{"compound": "LiMgIn", "space_group": "P3m1, No. 156", "method": "r²SCAN, from the optical spectrum", "plasma energy of the free electrons [eV]": 5.88}
{"compound": "Cu2CdSiSe4", "space_group": "Pmn21", "method": "Boltzmann equation in r²SCAN", "share of the lattice thermal conductivity that is tunnelling between modes at 300 K by the Boltzmann equation in r2SCAN [%]": 4.19, "ratio of the best direction's lattice thermal conductivity to the worst's at 300 K by the Boltzmann equation in r2SCAN": 1.47, "lattice thermal conductivity in its worst direction at 300 K by the Boltzmann equation in r2SCAN [W/(m K)]": 2.21, "mean width of the phonons, as a share of their frequency, at 300 K by the Boltzmann equation in r2SCAN [%]": 3.37, "mean lattice thermal conductivity at 300 K by the Boltzmann equation in r2SCAN [W/(m K)]": 2.86}
{"compound": "NaCeMo2O8 (112)", "space_group": "I-4, No. 82", "method": "r²SCAN+U", "surface energy [J/m²]": 0.6}
{"compound": "NdAuGa3", "space_group": "I4mm, No. 107", "method": "PBEsol", "formation energy [eV per atom]": -0.6}
{"compound": "Dy2CF2", "space_group": "P-3m1, No. 164", "method": "r²SCAN+rVV10", "formation energy [eV per atom]": -2.8}
{"compound": "Li2SnSe3", "space_group": "Cc, No. 9", "method": "AMSET without the carriers' screening of phonons (r²SCAN's bands fitted to HSE06's, with spin-orbit coupling)", "mobility of electrons at 600 K by AMSET [cm²/(V s)]": 21, "Seebeck coefficient with 10¹⁹ electrons per cm³ at 600 K by AMSET [μV/K]": -256, "mobility of electrons at 600 K by AMSET along the second-best axis [cm²/(V s)]": 16, "rate at which polar phonons scatter electrons in the pure crystal at 600 K [per ps]": 171.3, "share of polar phonons in the pure crystal's scattering of electrons at 600 K [%]": 90, "conductivity with 10¹⁹ electrons per cm³ at 600 K by AMSET [S/cm]": 27}
{"compound": "SrCu2GeSe4", "space_group": "Ama2", "method": "r2SCAN", "lattice thermal conductivity along a at 300 K by the Boltzmann equation in r2SCAN [W/(m K)]": 1.44, "lattice thermal conductivity along b at 300 K by the Boltzmann equation in r2SCAN [W/(m K)]": 1.00, "lattice thermal conductivity along c at 300 K by the Boltzmann equation in r2SCAN [W/(m K)]": 1.49, "free path beyond which half of the heat is carried at 300 K by the Boltzmann equation in r2SCAN [nm]": 30.8, "mean lattice thermal conductivity with one isotope of each element at 300 K by the Boltzmann equation in r2SCAN [W/(m K)]": 1.32, "share of the heat-carrying phonons' scattering that is by four-phonon collisions at 300 K by the Boltzmann equation in r2SCAN [%]": 7.0}
{"compound": "Ti6TlBi", "space_group": "Amm2, No. 38", "method": "r2SCAN", "calculated band gap [eV]": 0.0}
{"compound": "LiAl", "space_group": "Pm-3m", "system": "(100) surface", "method": "r2SCAN", "work function [eV]": 3.0}
{"compound": "MgZnO2", "space_group": "Pna21, No. 33", "method": "HSE06, of the electrons alone, at long wavelengths", "birefringence": 0.018, "refractive index": 1.780}
{"compound": "Sr3Ni4As4", "space_group": "C2/m, No. 12", "method": "r2SCAN", "magnetic moment [μB per atom]": 0.0}
{"compound": "AgMg2InS4", "space_group": "Pmn21, No. 31", "method": "G0W0 with the Wannier-Mott model (from r²SCAN)", "remark": "with the binding by the Wannier-Mott model", "calculated optical gap by G0W0 and the Bethe-Salpeter equation [eV]": 3.22, "energy of the lowest direct exciton by G0W0 and the Bethe-Salpeter equation [eV]": 3.22}
{"compound": "CuGa3", "space_group": "Immm, No. 71", "method": "r2SCAN", "volume [Å³ per atom]": 17}
{"compound": "Ti3GeO8", "space_group": "C222, No. 21", "method": "Boltzmann equation in r²SCAN", "share of the lattice thermal conductivity that is tunnelling between modes at 300 K by the Boltzmann equation in r2SCAN [%]": 6.86, "ratio of the best direction's lattice thermal conductivity to the worst's at 300 K by the Boltzmann equation in r2SCAN": 1.46, "lattice thermal conductivity in its worst direction at 300 K by the Boltzmann equation in r2SCAN [W/(m K)]": 8.84, "mean width of the phonons, as a share of their frequency, in r2SCAN at 300 K [%]": 2.6, "mean lattice thermal conductivity in r2SCAN at 300 K [W/(m K)]": 11.51}
{"compound": "SbAs3Te6 (20-3)", "space_group": "P21/m, No. 11", "method": "r²SCAN+D4", "surface energy [J/m²]": 0.2}
{"compound": "CsCl-type ScPd", "method": "r2SCAN", "product of λ and the phonons' mean square energy [meV²]": 76.9, "logarithmic mean energy of the phonons that couple in r2SCAN, with any correction for spin-orbit coupling [meV]": 11.0}
{"compound": "Sr2Ca2Sb2O", "space_group": "I4/mmm", "method": "HSE06", "calculated least direct gap [eV]": 1.54}
{"compound": "BiTa2O6F", "space_group": "Imma", "system": "carriers: electrons", "method": "HSE06 without spin-orbit coupling, over all directions", "electron effective mass [electron masses]": 0.65}
{"compound": "K2Pd3Se4", "space_group": "Fddd, No. 70", "method": "strained cells' levels (r²SCAN, without spin-orbit coupling)", "holes' deformation potential [eV]": 1.2}
{"compound": "Mg2ZnS3", "space_group": "Cmc21, No. 36", "method": "HSE06", "calculated least direct gap [eV]": 4.25}
{"compound": "SrInBi", "space_group": "Pnma, No. 62", "method": "r2SCAN", "bulk modulus [GPa]": 29}
{"compound": "TiOF", "space_group": "P4/mmm, No. 123", "method": "LDA", "shear modulus [GPa]": 111, "Young's modulus [GPa]": 286}
{"compound": "BaIn2Sb4", "space_group": "Pmn21, No. 31", "method": "HSE06", "calculated band gap [eV]": 0.0, "lab value": "BaIn2Sb4 (Pnma): band gap = 0.1 eV (approximate)"}
{"compound": "ZnInAlS4", "space_group": "I-4, No. 82", "method": "r2SCAN", "static dielectric constant": 8}
{"compound": "Cu2HfGa", "space_group": "P63/mmc, No. 194", "system": "gap: HSE06, wavelength: 365, period: 100, width: 30, height: 150", "method": "PBEsol, with independent particles", "film's refractive index n at 365 nm": 2.90, "film's extinction coefficient k at 365 nm": 2.82}
{"compound": "BrF5", "space_group": "Cmc21", "system": "(201) surface", "method": "r²SCAN+rVV10", "surface energy [J/m²]": 0.1}
{"compound": "Er2GaS", "space_group": "Cmcm, No. 63", "method": "r²SCAN+rVV10", "density [g/cm³]": 8.53, "energy above competing phases [meV/atom]": -2, "states at Fermi level [per eV per atom]": 0.36}
{"compound": "AgCo4InSe8", "space_group": "F-43m, No. 216", "method": "r2SCAN", "volume [Å³ per atom]": 20}
{"compound": "Ti3C2P", "space_group": "P63/mmc, No. 194", "method": "r2SCAN", "density [g/cm³]": 4.68, "energy above competing phases [meV/atom]": 1, "cohesive energy [eV/atom]": 6.53, "states at Fermi level [per eV per atom]": 0.38}
{"compound": "Sr7SiN6", "space_group": "Pbcn, No. 60", "method": "r2SCAN", "volume [Å³ per atom]": 18}
{"compound": "Pd3CuGa4", "space_group": "R3", "method": "r2SCAN", "shear modulus [GPa]": 56, "Young's modulus [GPa]": 149}
{"compound": "TaMnPd6 (111)", "space_group": "P4/mmm, No. 123", "method": "r2SCAN", "surface energy [J/m²]": 1.9}